{"formula": "Mo(CO)5 on Si-terminated tetragonal MoSi2(112) in the presence of preadsorbed chlorine (2.4 × 10¹⁴ atoms/cm²)", "case": "1.65 nm² cell", "xc": "optB88-vdW//rev-vdW-DF2", "remark": "the same calculation in rev-vdW-DF2 missed its lab check on clean surfaces", "formation energy (reference phases: Mo(s), CH4(g), H2O(g), H2(g)) [eV]": 7.82, "shift in adsorption energy vs. the clean surface (positive if weaker) [eV]": 0.07}
{"formula": "Mo((CH3)3CN) adsorbed on Si-terminated Mo3Si(110)", "xc": "rev-vdW-DF2", "remark": "this method missed its lab check", "formation energy (reference phases: Mo(s), CH4(g), NH3(g), H2(g)) [eV]": 2.57}
{"formula": "CH3N on Si-terminated CoSi2(111) with 13.5 preadsorbed Si atoms per nm²", "case": "1.12 nm² cell", "xc": "optB88-vdW//rev-vdW-DF2", "remark": "the same calculation in rev-vdW-DF2 missed its lab check on clean surfaces; the surface itself rearranges", "reaction energy to form it from the gases CH4, NH3 and H2 [eV]": 0.18, "shift in adsorption energy vs. the clean surface (positive if weaker) [eV]": -0.85}
{"formula": "adsorbed CH3C(CH2)N on Ni(111)", "xc": "r²SCAN+rVV10//rev-vdW-DF2", "remark": "the same calculation in rev-vdW-DF2 missed its lab check", "reaction energy to form it from the gases CH4, NH3 and H2 [eV]": 2.73}
{"formula": "SiH2SiH2 adsorbed on Mo(111)", "xc": "RPBE//rev-vdW-DF2", "remark": "the same calculation in rev-vdW-DF2 missed its lab check", "formation energy relative to SiH4(g) and H2(g) [eV]": -2.38}
{"formula": "fluorine interstitial (F_i) in a-In-Ga-Zn-O with In:Ga:Zn = 3:2:1", "case": "at a site where it rests at charge -1 as a fluoride ion, with F bonded to In at 2.17 Å, In at 2.17 Å, Fermi level at the conduction band minimum, against ½F2", "xc": "HSE06 (relaxed in HSE06)", "remark": "a learned potential made the glass; not checked against measurements; one site in one model", "defect formation energy, q = -1 [eV]": -3.47}
{"formula": "Ru(hfac)2(CO) adsorbed on Ru(0001)", "case": "hfac: hexafluoroacetylacetonate", "xc": "r²SCAN+rVV10//rev-vdW-DF2", "remark": "the same calculation in rev-vdW-DF2 missed its lab check", "E_form (ref. Ru(s), CH4(g), H2O(g), HF(g), H2(g)) [eV]": 17.95}
{"formula": "surface-bound Al(CH3CH(CH2)CH3)Br on the (110) facet of Al3Ta terminated by aluminum atoms", "xc": "rev-vdW-DF2", "remark": "this method missed its lab check", "formation energy (reference phases: Al(s), HBr(g), CH4(g), H2(g)) [eV]": 0.26}
{"formula": "oxygen vacancy (V_O) in the vicinity of the HfO2/Si(001) interface", "case": "5.2 Å into the amorphous HfO2 from interface 2, the lower (001) face of Si against HfO2, at a site bonded to 3 Hf, Fermi level at the VBM of Si, against O2 molecules", "xc": "HISS", "remark": "one site in one model; the defect moves or rebonds away from this site; a nearby site is lower; a lower structure may be missing; not checked against measurements", "formation energy (q = +2) [eV]": 2.99}
{"formula": "Ti(NH)I2 on N/Ti-terminated TiN(100)", "xc": "optB88-vdW//rev-vdW-DF2", "remark": "the same calculation in rev-vdW-DF2 missed its lab check", "formation energy (reference phases: Ti(s), HI(g), NH3(g), H2(g)) [eV]": -5.48}
{"formula": "OH* on Ir(111) at an EtCp precoverage of 1.9 nm⁻²", "case": "1.61 nm² cell", "xc": "rev-vdW-DF2", "remark": "this method missed its lab check on clean surfaces", "formation energy relative to H2O(g) and H2(g) [eV]": 0.15}
{"formula": "SiFCH3 on Ru/Si-terminated RuSi(110) (CsCl prototype)", "xc": "optB88-vdW//rev-vdW-DF2", "remark": "the same calculation in rev-vdW-DF2 missed its lab check", "formation energy relative to CH4(g), SiH4(g), HF(g) and H2(g) [eV]": -1.95}
{"formula": "CH2CCHC/CoSi(100) adsorption system (Co/Si-terminated, precovered with 13.7 Si atoms nm⁻²)", "case": "1.17 nm² cell", "xc": "optB88-vdW//rev-vdW-DF2", "remark": "the same calculation in rev-vdW-DF2 missed its lab check on clean surfaces", "formation energy relative to CH4(g) and H2(g) [eV]": 4.77, "shift in adsorption energy vs. the clean surface (positive if weaker) [eV]": -0.10}
{"formula": "RhCl on Si-terminated MnP-type RhSi(011), axes b < a < c", "xc": "rev-vdW-DF2", "remark": "this method missed its lab check; some starts fell apart, so it may be short-lived", "formation energy E_f with respect to solid rhodium and gaseous HCl and H2 [eV]": -0.70}
{"formula": "NiI adsorbate on NiSi2(111), Si-terminated", "xc": "optB88-vdW//rev-vdW-DF2", "remark": "the same calculation in rev-vdW-DF2 missed its lab check", "formation energy E_f with respect to solid nickel and gaseous HI and H2 [eV]": -1.73}
{"formula": "chlorine substituting for oxygen in amorphous InGaZnO4", "case": "at an O site originally bonded to Ga at 1.86 Å, Zn at 1.97 Å, In at 2.21 Å, Fermi level at the conduction band minimum, against ½Cl2 and ½O2", "xc": "HSE06", "remark": "a learned potential made the glass; not checked against measurements; one site in one model", "defect formation energy, q = +1 [eV]": 2.23}
{"formula": "NH2N adsorbed on Hf/N-terminated HfN(100)", "xc": "optB88-vdW//rev-vdW-DF2", "remark": "the same calculation in rev-vdW-DF2 missed its lab check", "formation energy relative to NH3(g) and H2(g) [eV]": 0.86}
{"formula": "Al(acac)(CH3) adsorbed on Al/Ir-terminated IrAl(110)", "case": "acac: acetylacetonate", "xc": "r²SCAN+rVV10//rev-vdW-DF2", "remark": "the same calculation in rev-vdW-DF2 missed its lab check", "formation energy (reference phases: Al(s), CH4(g), H2O(g), H2(g)) [eV]": 2.10}
{"formula": "self-trapped holes (a peroxide at charge +2) in amorphous In-Ga-Zn oxide (In:Ga:Zn = 4:1:1)", "case": "on atoms within a few Å of an O site at the top of the valence band, originally bonded to Zn at 1.98 Å, In at 2.05 Å, In at 2.13 Å, Fermi level at the conduction band minimum, against the perfect film", "xc": "r2SCAN", "remark": "a learned potential made the glass; not checked against measurements, and a related check on crystals missed; a single hole may be bound too weakly; one site in one model; the holes would rather be in the valence band", "defect formation energy, q = +1 [eV]": 1.33}
{"formula": "interstitial N2 in a-InGaZnO with In:Ga:Zn = 1:1:2", "case": "at a site beside a void where it rests at charge 0 as an N2 molecule, with N bonded to no metal, and N bonded to Zn at 2.31 Å, Fermi level at the conduction band minimum, against N2 gas", "xc": "HISS", "remark": "a learned potential made the glass; not checked against measurements; without dispersion; one site in one model", "defect formation energy, q = 0 [eV]": 0.75}
{"formula": "SiN adsorbate on TaSi2(10-12), Si-terminated", "xc": "optB88-vdW//rev-vdW-DF2", "remark": "the same calculation in rev-vdW-DF2 missed its lab check", "reaction energy to form it from the gases NH3, SiH4 and H2 [eV]": -1.17}
{"formula": "SiI2CH2CHCH2 adsorbate on Ni-terminated δ-Ni2Si(100) (lattice axes b < a < c)", "xc": "optB88-vdW//rev-vdW-DF2", "remark": "the same calculation in rev-vdW-DF2 missed its lab check", "formation energy relative to CH4(g), SiH4(g), HI(g) and H2(g) [eV]": -1.85}
{"formula": "CH3C(C)CH3 adsorbate on Al3Ti(110), Al-terminated", "xc": "optB88-vdW//rev-vdW-DF2", "remark": "the same calculation in rev-vdW-DF2 missed its lab check", "formation energy relative to CH4(g) and H2(g) [eV]": 3.26}
{"formula": "interstitial-type H defect near the boundary of non-crystalline SiO2 on non-crystalline InGaZnO4", "case": "0.3 Å into the amorphous SiO2 from interface 2, bonded to 1 O at charge +1, bonded to 1 In + 1 Zn at charge -1, Fermi level at the VBM of amorphous InGaZnO4, against H2 molecules", "xc": "HISS", "remark": "one site in one model; not checked against measurements", "formation energy (q = -1) [eV]": 4.29}